Crystal & Symmetry & experiment & Theory & Static k value \\
\hline
zabuyelite (Li2CO3) & C2/c & static permittivity 4.9 (monoclinic, at 166 kHz) & B3LYP & 5 \\